First-principles data

[r2SCAN] amorphous InGaZnO4 (cooled at 3 K/ps), O atom (bonded to 2 In and 1 Ga; 3.33 Å from the defect) at interstitial H (charge +1; as a hydroxyl; nearest metals Zn at 2.4 Å, Zn at 2.5 Å, In at 2.6 Å, In at 2.8 Å and Ga at 3.3 Å) (remark: such values missed their lab check; a learned potential made the glass): C_Q (e²qQ/h) of ¹⁷O = 5.54 MHz, quadrupole asymmetry parameter η = 0.35
[LAK on r²SCAN geometries] a-In–Ga–Zn–O with cation ratio In:Ga:Zn = 2:1:1, Zn atom (bonded to 4 O; 2.76 Å from the defect) at an O vacancy (charge 0; the missing O was bonded to 1 Ga and 2 Zn; nearest metals Ga at 1.6 Å, Zn at 1.6 Å, Zn at 2.8 Å, Zn at 3.0 Å and Zn at 3.3 Å) (remark: such values missed their lab check; a learned potential made the glass): ⁶⁷Zn quadrupole coupling constant (C_Q) = 20.3 MHz
[PBE0-D3(BJ)/SMD//B3LYP-D4 with no outer waters] aqueous ligand substitution [RuF(OH)3(H2O)2] + HF → [RuF2(OH)2(H2O)2] + H2O (remark: not checked against measurements, and ωB97M-V/SMD's mean absolute error on binding constants is 8.1 log units): log K_eq at 25 °C = 4.0
[r²SCAN+rVV10] unsupported (001) nanosheet comprising 8 cationic layers of orthorhombic Pbcn-ZrO2, indices defined for lattice constants 5.0, 5.6, 5.2 Å, nothing adsorbed (remark: not checked against measurements; the Pbcn crystal isn't quite a minimum; the film left that phase as it relaxed, and what it became depends on the search): mean bond length of surface oxygen with 2 cation neighbours = 1.98 Å, average Bader charge of surface O_2c = -1.21 e, mean bond length of surface oxygen with 4 cation neighbours = 2.28 Å, average Bader charge of surface O_4c = -1.39 e
[LDA on r²SCAN+rVV10 geometries] Li_Al substitutional defect at the 180° DW on (11-20) in wz-AlN, armchair inversion domain wall, charge state q = -2, areal defect density 1/(107 Å²), flat-wall motion (remark: not checked against measurements; uncorrected for its images' field, which can attract the wall): domain-wall step barrier through the defect, easier direction = 1.601 eV, migration barrier for the domain-wall step through the defect, harder direction = 1.601 eV, overall DW propagation barrier across the defect site (easier direction) = 2.086 eV, E_a for domain-wall motion past the defect (overall, hard direction) = 2.086 eV
[r²SCAN+rVV10] unsupported 6-cation-layer Hf0.5Zr0.5O2 (001) slab cleaved from the monoclinic P21/c phase, alternating Hf and Zr planes, 2 H2O adsorbed per 27 Å² cell on each surface (remark: not checked against measurements; sensitive to the arrangement of H): avg. cation Bader charge, cation layer no. 1 from higher-vacuum-level surface = 2.66 e, avg. cation Bader charge, cation layer no. 2 from higher-vacuum-level surface = 2.66 e, avg. cation Bader charge, cation layer no. 3 from higher-vacuum-level surface = 2.66 e, avg. cation Bader charge, cation layer no. 4 from higher-vacuum-level surface = 2.66 e, avg. cation Bader charge, cation layer no. 5 from higher-vacuum-level surface = 2.66 e, avg. cation Bader charge, cation layer no. 6 from higher-vacuum-level surface = 2.66 e
[LAK] L21 Ni2VGa, crystal structure from r2SCAN (remark: the lattice has imaginary phonons at 295 K in one or more functionals): ρ₀λ figure of merit in the constant-mean-free-path approximation = 11.1 ×10⁻¹⁶ Ω m²
[HSE06] F on O's site in amorphous In-Ga-Zn oxide (In:Ga:Zn = 3:1:1), at an O site originally bonded to In at 2.03 Å, In at 2.06 Å, In at 2.09 Å, Fermi level at the conduction band minimum, against ½F2 and ½O2 (remark: a learned potential made the glass; not checked against measurements; one site in one model; includes a lasting rearrangement of the glass): formation energy in charge state -1 = 0.93 eV
[r²SCAN+rVV10//rev-vdW-DF2] cyclo[C(C(CH)(CH2))CCHC(CH3)CHCH]* + O* → cyclo[C(C(CH)(CH2))CCHC(CH2)CHCH]* + OH* on Ru(10-15) (remark: not checked against measurements): energy of reaction with all species adsorbed separately = -0.08 eV
[r²SCAN+rVV10] fluorinated bixbyite Y2O3(111), F areal density 3.1 × 10¹⁴ cm⁻², top Y atom (originally bonded to 3 O and 3 F) carrying 2 hfac (the surface has 2 F fewer), 1.94 nm² supercell (remark: a state may be metastable): atomic charge of Y from Bader analysis = 2.25 e, total Bader charge of the ligands = -1.81 e, outward relaxation of the Y atom = 0.14 Å, minimum Y-surface bond length = 2.18 Å, number of surface bonds retained by the Y atom = 5
[harmonic transition-state theory on optB88-vdW//rev-vdW-DF2] the reaction SiCl3CH3* → SiCl2CH3* + Cl* on Si-terminated IrSi(011) (axes b < a < c) (remark: the same calculation in rev-vdW-DF2 missed its lab check on barriers; further bonds break past the saddle): decadic logarithm of the forward rate coefficient in s⁻¹ at 200 °C = 2.1, decadic logarithm of the forward rate coefficient in s⁻¹ at 300 °C = 3.8, decadic logarithm of the forward rate coefficient in s⁻¹ at 400 °C = 5.0, lg(k_rev/s⁻¹) at 300 °C, site-normalised, unit coverages = -8.1, log10 of the reactive sticking probability at 300 °C = -7.6
[PBE0-D3(BJ)] gaseous InH: molecular dipole moment = 0.80 D, HOMO level = -5.70 eV, calculated HOMO-LUMO separation = 3.95 eV, zero point energy = 8.7 kJ/mol, S°(298 K) = 208 J/(mol K), harmonic IR peak position of the most intense band = 1454 cm-1
[PBEsol] zinc-blende AlP (F-43m), oxygen substituting for phosphorus, defect charge +1, O relaxes away from the ideal site: interatomic distance from O to each of its 3 nearest Al among the neighbours of O and of its original site = 1.93 Å, O–Al bond-stretching force constant k (3 closest Al among the neighbours of O and of its original site) = 3.7 eV/Å², 4th shortest O···Al contact distance among Al atoms adjacent to O or to its initial position = 3.40 Å, stretching constant k(O–Al) for the 4th nearest Al among atoms neighboring O or its starting site = -0.7 eV/Å²
[ωB97M-V//PBE0-D3(BJ)] gas-phase reaction PBr3 → PBr2 + Br: bond dissociation enthalpy at 298 K = 245.1 kJ/mol, free energy change ΔG for the reaction at 298 K, 1 bar = 204 kJ/mol, free energy change ΔG for the reaction at 500 K, 1 bar = 175 kJ/mol, free energy change ΔG for the reaction at 700 K, 1 bar = 147 kJ/mol
[r2SCAN] the C54 TiSi2(001) / 11.9 C atoms per nm² / C54 TiSi2(001) junction, listed from the bottom up, close-packed rows parallel, with a the shortest axis and c the longest (remark: an idealized interface; a lower structure may exist): q_Bader(C), interlayer average = -2.63 e, shortest C-Si contact = 1.81 Å, shortest C-Ti contact = 2.27 Å
[r²SCAN-D4//rev-vdW-DF2] solid Mo(C20H30Si)H2 (C20H30Si has SMILES Cc1c(C)c(C)[c-]([Si](C)(C)[c-]2c(C)c(C)c(C)c2C)c1C), molecular crystal, space group P-1, 4 formula units per primitive cell, hypothetical packing copied from the W analogue (remark: the same calculation in rev-vdW-DF2 missed its lab check on differences between like compounds): static sublimation energy without vibrational contributions = 116.8 kJ/mol, estimated sublimation enthalpy ΔH_sub at 298 K (static ΔE_sub − 2RT) = 111.8 kJ/mol, D4 dispersion contribution to the static sublimation energy = 81.7 kJ/mol
[transition-state theory on rev-vdW-DF2//r²SCAN+rVV10] SiO2(101) surface (α-cristobalite) bearing 4.9 OH/nm² as single silanols, reaction O-SiMe3* + WF6 → O-WF5* + SiMe3F (inhibitor's displacement; following O-H* + SiMe3(NMe2) → O-SiMe3* + HNMe2; the grafted Si is bonded to one O of the surface), 1.63 nm² supercell (remark: not checked against measurements; a higher saddle may lie on the way): decadic logarithm of the rate per available site in 1/s, from the gas phase over the barrier, at 1 Torr and 100 °C = -24.5, decadic logarithm of the rate per available site in 1/s, from the gas phase over the barrier, at 1 Torr and 200 °C = -19.5, decadic logarithm of the rate per available site in 1/s, from the gas phase over the barrier, at 1 Torr and 300 °C = -16.3, decadic logarithm of the rate per available site in 1/s, from the gas phase over the barrier, at 1 Torr and 400 °C = -13.9, log10 of the rate constant in s⁻¹ from the adsorbed state at 100 °C = -17.0, log10 of the rate constant in s⁻¹ from the adsorbed state at 200 °C = -11.4
[r²SCAN on HSE06 geometries] 4H-SiC (P63mc), interstitial Co, 4H polytype, charge 0, spin 1/2, about Cs symmetry, nucleus: Si with 4 C at 1.81 to 1.89 Å, 3.79 Å from the atom with the most spin (remark: this charge is never the stable one; the isotropic part lacks core polarization): Si-29 contact hyperfine constant = -23.9 MHz, ²⁹Si anisotropic hyperfine parameter b (with A∥ = a + 2b) = -2.86 MHz
[ωB97M-V//ωB97X-D3(BJ)] gaseous GeCl3(NEtMe), name: trichloro(ethylmethylamino)germane: proportion of N 2p character in the vertically ionised molecular orbital = 68 %, proportion of H 1s character in the vertically ionised molecular orbital = 11 %, proportion of C 2p character in the vertically ionised molecular orbital = 10 %, proportion of Cl 3p character in the vertically ionised molecular orbital = 6 %, RMS radius of the orbital vacated by vertical ionization = 1.6 Å
[rev-vdW-DF2] reaction Ru(acac)2(CO)* → Ru(acac)(CO)* + acac* on Ru/Si-terminated CsCl-type RuSi(110), acac: acetylacetonate (remark: this method missed its lab check): energy barrier for the surface reaction from the adsorbed initial state = 0.38 eV
[PBEsol] interstitial C at the metastable form of the coincidence interface of Si-terminated NiSi2(111) with N-terminated TiN(111), one solute atom per 0.88 nm², matched at 7:12 surface cells, rotated by 10.9°, TiN strained by -2.8% and -2.8% (remark: the same calculation in r2SCAN missed its lab check; an idealized interface, with no sites tried inside the TiN; the clean interface may be only metastable; the conductor would break within itself first; the fracture surfaces are metastable): Rice-Wang change in work of separation per solute atom, solute on the TiN fracture surface (negative if embrittling) = -1.57 eV
[PBE0-D3(BJ)//ωB97X-D3(BJ)] gas-phase dissociation Ta(NtBu)F3 → Ta(NtBu)F2 + F (remark: not checked against measurements): BDE at 0 K = 6.37 eV
[r2SCAN] (431) TB in β-Sn (remark: r2SCAN puts another bulk phase lower; a lower structure may exist): distance from the centre of the largest interstitial void to the nearest atomic nucleus = 2.69 Å
[ωB97M-V//ωB97X-D3(BJ)] gaseous VS2, name: vanadium disulfide: V 3d AO contribution to the excess-electron MO (optimized anion) = 83 %, S 3p AO contribution to the excess-electron MO (optimized anion) = 13 %, excess-electron orbital RMS radius (optimised anion) = 1.2 Å